Calculated properties

formula  symmetry  system  method  remark  result
uncovered (111) face of platinum  -  Cl atom (in Cl4W; bonded to W; one of 3 alike) of the adsorbed product of the step WCl5 → WCl4* + Cl*, at a coverage of 0.94/nm²  r2SCAN ΔSCF on r2SCAN+rVV10 geometries  its lab check passed, but had no case like this; the program warned about the relaxation's electronic state; the product may have lower forms  Cl 2p3/2 binding energy (referenced to the Fermi level, calibrated to one measured line) 198.01 eV
the reaction Ni(CH2CHCH2)2* → Ni(CH2CHCH2)* + CH2CHCH2* on Ni-terminated δ-Ni2Si(100) (axes b < a < c) precovered with 4.8 I per nm²  -  1.05 nm² cell  optB88-vdW//rev-vdW-DF2  the same calculation in rev-vdW-DF2 missed its lab check on clean surfaces' barriers; the layer rearranges into a higher form than its reference, and a lower one may exist  E_TS − E(gas-phase reactant) -0.66 eV
amorphous Al₂O₃ with no surface termination  -  one impact of a neutral 25 eV Ar atom, perpendicular impact 0.1 Å from the topmost atom (O), trajectory 0.10 Å from O at the top and 1.49 Å from Al at −0.5 Å relative to the top, substrate T = 0 K  r2SCAN molecular dynamics  not checked against measurements; the total energy wasn't well conserved; one trajectory, not a mean; a learned potential made the glass  E_kin(reflected Ar) 0.64 eV; fraction of incident energy retained by the reflected Ar 2.6 %
hexagonal SiC (silicon carbide)  P6₃mc, no. 186  chlorine on the carbon sublattice at the C core of a vacancy-type Frank partial, polytype 4H, Burgers vector b = 1/4[0001], line sense ⟨11-20⟩, fault lying in (0001), best core structure located, defects 12.3 Å apart along the core  r²SCAN  -  nearest-neighbour distance of Cl in the bulk, charge state +3 2.28 Å; net charge on the chlorine atom from Löwdin population analysis, for the bulk defect with total charge +3 0.12 e
bare, unpassivated (110) RuAl  -  surface Al atom (bonded to 6 Ru and 3 Al, and to C of the adsorbate; 0.1 Å below the adsorbate-free surface's top heavy atom) beside intact adsorbed phenol, at a coverage of 1.00/nm²  PBEsol ΔSCF on r2SCAN+rVV10 geometries  its lab check passed, but had no case like this  Al 2p3/2 binding energy shift relative to the substrate peak 0.46 eV
zincblende gallium arsenide  -  B_Ga-Vac_Ga, charge 0, spin 3/2, about Cs symmetry, nucleus: As with 4 Ga at 2.45 to 2.47 Å, 8.35 Å from the atom with the most spin  DD-PBE0 on HSE06 geometries  the ground state is unsure; the isotropic part lacks core polarization  A_iso(⁷⁵As) 8.90 MHz; axial hyperfine interaction parameter b for ⁷⁵As (where A∥ = a + 2b) 5.37 MHz
WO₂Cl₂ + AlH(CH₃)₂ → WH(O)₂Cl + Al(CH₃)₂Cl (gas-phase ligand exchange)  -  -  CCSD(T)//ωB97X-D3(BJ)  not checked against measurements; its basis overbinds saddles with such heavy atoms, so the barrier is probably too low  enthalpy of the singlet transition state for step 2 of 2 relative to the separated reactants at 298 K -76.9 kJ/mol
the gas-phase ligand exchange NbI5 + SiH2Cl2 → NbHI4 + SiHCl2I  -  -  ωB97M-V//ωB97X-D3(BJ)  -  transmission coefficient κ (Eckart tunneling, highest TS, 100 °C) 1; transmission coefficient κ (Eckart tunneling, highest TS, 200 °C) 1; transmission coefficient κ (Eckart tunneling, highest TS, 300 °C) 1; transmission coefficient κ (Eckart tunneling, highest TS, 400 °C) 1
unimolecular decomposition of HfF₄(AsH₃)(g) to HfF₃(AsH₃)(g) and F(g)  -  -  CCSD(T)//ωB97X-D3(BJ)  not checked against measurements  bond dissociation energy at 0 K 7.04 eV
the gas-phase oxidative addition Ru(CO)3 + H2S → RuH(SH)(CO)3  -  -  ωB97X-D3(BJ)  -  reaction entropy change ΔS at 298 K and a pressure of 1 bar -156.3 J/(mol K); zero-point energy correction to the reaction enthalpy 10.8 kJ/mol
amorphous ternary oxide containing indium and gallium in a mole ratio of 1 to 5  -  Ga atom (bonded to 4 O at 1.82 to 1.90 Å) (the highest in coupling of 3 such), pristine, quenched model 8  r²SCAN  such values missed their lab check; a learned potential made the glass  ⁷¹Ga quadrupolar coupling constant C_Q 21.5 MHz; electric field gradient asymmetry parameter 0.88
clean m-ZrO₂(-111)  -  O atom (bonded to C, and to Zr of the surface; O-C 1.16 Å, O-surface Zr 2.49 Å; one of 2 alike) of intact adsorbed dicobalt hexacarbonyl tert-butylacetylene, at a coverage of 0.75/nm²  r2SCAN ΔSCF on r2SCAN+rVV10 geometries  its lab check passed, but had no case like this; at best metastable, as a reacted form is lower  initial-state contribution to the O 1s core-level shift relative to the substrate peak 2.43 eV
β-Si3N4(0001) with 6.0 NH2 and 6.0 NH per nm²  -  band of the scissor of NH2 bonded to Si (2 modes per cell) at the reacting site before the step N-H* + SiMe3Cl → N-SiMe2Cl* + CH4, 1.5 nm² cell  GGA-PBEsol  not checked against measurements; rough, from few k-points  IR intensity per cell summed over both in-plane directions 14 km/mol
amorphous ternary oxide containing indium and zinc in a mole ratio of 1 to 2  -  Zn atom (bonded to 4 O; 2.54 Å from the defect) at interstitial H (charge -1; as a hydroxyl; nearest metals Zn at 2.5 Å, Zn at 2.7 Å, In at 2.8 Å, Zn at 2.8 Å and In at 3.1 Å)  HSE06 on r2SCAN geometries  such values missed their lab check; a learned potential made the glass; it may ionize in a larger cell; metals trap two of the electrons, and in HSE06 such forms are almost never as stable as charge +1; includes a lasting rearrangement of the glass  C_Q (e²qQ/h) of ⁶⁷Zn 13.8 MHz
rutile (titanium dioxide)  -  Os_Ti, M_tot = 1 μ_B at q = +3, M_tot = 2 μ_B at q = +2  DD-r2SCAN  depends on the cell's size; such barriers missed their lab check, and real ones can be far lower  non-radiative electron-capture barrier by Marcus theory, starting from charge state +3 0.80 eV
the reaction TaF5* → TaF4* + F* on Si-terminated TaSi2(10-12) precovered with 15.7 Si per nm²  -  1.53 nm² cell  r2SCAN+rVV10//rev-vdW-DF2  the same calculation in rev-vdW-DF2 missed its lab check on clean surfaces' barriers; the layer has a lower arrangement that the search missed; the surface itself rearranges; the layer is metastable  E_TS − E(gas-phase reactant) -1.16 eV; ΔΔE_TS (covered − clean, each vs. gas phase) -0.66 eV